Calculated properties

Co₅Fe₃Pd₂ (P3m1) by PET-OMat-S (machine-learned potential) => single-crystal elastic constant C44 34.62 GPa, polycrystalline Poisson's ratio ν (Hill average) 0.238, speed of sound (longitudinal, polycrystalline) 3.776 km/s, transverse wave speed cT in a polycrystalline solid 2.214 km/s, Debye temperature derived from elastic moduli 317.9 K
CuPdSc₂ (Fm3̄m) by r2SCAN => volume 17.5 Å^3/atom